PBE0-D3(BJ)//ωB97X-D3(BJ) run on the gas-phase ion-pair formation e⁻ + TiCp(NH2)3 → TiCp(NH2)2⁺ + NH2⁻ + e⁻ (remark: not checked against measurements) finished: thermochemical threshold at 0 K = 8.74 eV
r2SCAN meta-GGA run on sinoite (Si2N2O), V_Si-O_N complex, net charge -3 e (remark: such values missed their lab check; the frozen core may make Si's shifts 10 to 20% too large) finished: Si 2p EB(defective) − EB(pristine) in the initial-state picture for an atom 3.8 Å from the defect centre = -2.50 eV, Si 2p EB(defective) − EB(pristine) in the initial-state picture for an atom 4.2 Å from the defect centre = -2.62 eV, Si 2p EB(defective) − EB(pristine) in the initial-state picture for an atom 4.3 Å from the defect centre = -2.68 eV
transition-state theory on rev-vdW-DF2//r2SCAN+rVV10 run on bare Ru(0001), reaction Ru(tmm)(CO)3 → Ru(tmm)(CO)2* + CO* (Ru(tmm)(CO)3 = tricarbonyl(trimethylenemethane)ruthenium) at a full inhibitor layer of trimethylamine (bound by NMe3 → C3H8N* + ½ H2; 3.2 per nm²), 1.57 nm² cell, gas at 10 Pa (remark: not checked against measurements; from a constrained structure, not a true saddle; other bonds change too; the inhibitors move aside, over an unknown barrier; the top may be a constrained point on the way into the layer; with estimated vibrations) finished: log10 of the site-normalized net reaction rate in s⁻¹ at 150 °C, with competing channels neglected = -12.1, log10 of the site-normalized net reaction rate in s⁻¹ at 250 °C, with competing channels neglected = -10.0, log10 of the site-normalized net reaction rate in s⁻¹ at 350 °C, with competing channels neglected = -8.5
r2SCAN meta-GGA run on F-doped Σ5 (310)[001] symmetric tilt grain boundary of bcc Mo, 0.78 nm² per solute atom (remark: only its sign was checked against measurements) finished: Δ(2γ_int) per solute atom in the Rice-Wang model, solute at its most stable site on either fracture surface (negative = embrittling) = -3.34 eV, change in work of separation per unit area (solute at its most stable site on either fracture surface) = -0.68 J/m^2
r2SCAN+rVV10 run on isolated Al atom on a suspended pristine 1T-PtSe2 monolayer, at the site of strongest binding finished: perpendicular distance from the mid-plane of the sheet = 0.76 Å, q_Bader(Al) = 2.23 e, Hirshfeld atomic spin moment, Al = 0.01 Bohr magnetons, total spin moment M_tot = 1 Bohr magnetons, shortest aluminum–platinum distance = 2.35 Å, shortest aluminum–selenium distance = 2.40 Å
r2SCAN meta-GGA run on low-density a-InGaZnO4 model with ρ = 5.53 g·cm⁻³, Ga atom (bonded to 4 O; 3.49 Å from the defect) at an O vacancy (charge +2; the missing O was bonded to 3 In; nearest metals In at 2.3 Å, In at 2.4 Å, In at 3.0 Å, Ga at 3.5 Å and In at 3.6 Å) (remark: not checked against measurements; a learned potential made the glass; includes a lasting rearrangement of the glass; without the cell's charged background, about 0.2 eV higher per unit of positive charge; with the core hole its sign may differ) finished: initial-state Ga 1s core-level binding energy shift relative to the Ga average in the defect-free film = 0.35 eV, defect-induced initial-state shift in the Ga 1s binding energy of the same atom = 0.23 eV
HSE06-D3//r2SCAN+rVV10 run on 3-hexyne adsorbed on amorphous SiO2 with 4.1 Si-CH3 per nm², coverage 0.69 per nm², reacted: C7H13 (with CH3 from the surface, on Si) (remark: not checked against measurements; one small patch, and a learned potential made the glass; other products may be lower) finished: reactive adsorption energy from the gas (negative if exothermic) = -1.69 eV
r2SCAN+rVV10 run on unsupported 2-cation-layer (001) slab cleaved from ferroelectric o-ZrO2 (Pca21), polar along c, each face carrying 2 H2O per 27 Å² cell, with 1 H⁺ fewer on the positive face and 1 more on the negative face (remark: not checked against measurements; rough, as the bare film leaves this phase) finished: reaction energy ΔE_rxn for H2O uptake (per cell, bare-film reference, negative if downhill) = -5.808 eV
r2SCAN on r2SCAN+rVV10 geometries run on unsupported 8-cation-layer (011) slab cleaved from ferroelectric o-HfO2 (Pca21), biaxially strained by -3%, positive and negative faces capped with OH⁻ and H⁺ respectively, 1 of each per 35 Å² cell, polar axis [001] (remark: not checked against measurements; it may have no barrier to the lower form; only metastable) finished: surface formation energy (mean of both faces, relative to the equally strained crystal and free H2O at 0 K) = 1.19 J/m^2, energy relative to the bulk monoclinic (P21/c) phase without strain and free H2O at 0 K = 478.3 meV per cation, H2O adsorption energy per pair of charges placed on the faces, relative to the clean slab (negative if exothermic) = -4.463 eV
r2SCAN meta-GGA run on hexagonal BeO in P63mc, 1/3[-12-10](10-10) slip, cut at d = 1.54 Å, in-plane biaxial strain ε∥ = +2% (tension positive) (remark: not checked against measurements) finished: unstable SFE with out-of-plane relaxation only = 2741 mJ/m², position of the unstable stacking fault as a fraction of the slip vector (normal relaxation only) = 0.5, peak restoring shear stress from the GSFE curve, normal-only relaxation = 35.32 GPa
PBEsol + non-self-consistent spin-orbit coupling on rescaled r2SCAN geometries run on cubic Au in Fm-3m, free-standing [110] NW (diameter 1.04 nm), longitudinal transport at 300 K, 14 atoms per period (remark: not checked against measurements) finished: Sharvin conductance at a Fermi-level offset of -0.2 eV = 10.6 G₀, Sharvin conductance at a Fermi-level offset of -0.1 eV = 11.0 G₀, Sharvin conductance at a Fermi-level offset of +0.1 eV = 11.7 G₀, Sharvin conductance at a Fermi-level offset of +0.2 eV = 11.3 G₀
B2GP-PLYP-D3(BJ)//ωB97X-D3(BJ) run on Cl-atom loss on electron ionization of gaseous SiF3Cl (products: SiF3⁺ + Cl + 2 e⁻) (remark: not checked against measurements) finished: thermochemical threshold at 0 K = 14.05 eV